Computed values

When BaCrF7 (P21/c) is calculated with r²SCAN with the gap of HSE06, with independent particles, the film's extinction coefficient k at 193 nm is 0.38 and the film's refractive index n at 193 nm is 1.50.
When rhombohedral C3 N1 Ti4 (R-3m) is calculated with linear response in r²SCAN, the electron-phonon coupling λ is 0.25.
We ran r²SCAN on the rhombohedral Cu15 Rh2 Sr2(11-20) surface (R-3m) and found that its surface energy is 1.35 J/m2.
When orthorhombic As1 O5 Ta1 (Pnma) is calculated with HSE06, the energy of formation is -2.13 eV/atom.
When tetragonal Cu1 In2 Y1 (I4/mmm) is calculated with r²SCAN, the net moment is 0.00 μB/atom.
When MgS (F-43m) is calculated with r²SCAN+rVV10, the lattice thermal conductivity in its best direction at 300 K by the Boltzmann equation in r2SCAN is 41.97 W/(m K).
We ran DD-r²SCANH with spin-orbit coupling on orthorhombic La4 O4 Se3 (Amm2) and found that its excess of the least direct gap over the band gap by DD-r2SCANH is 0.01 eV.
We ran r²SCAN on rhombohedral In2 S3 (R-3c) and found that its density is 4.85 g/cm³, its energy above competing phases is 21 meV/atom and its cohesive energy is 3.48 eV/atom. Experimentally, In2 S3 (I41/amd) has a cohesive energy of 3.45 eV per atom (heats of formation). Experimentally, In2 S3 (β, I41/amd) has a density of 4.63 g/cm³ (300 K).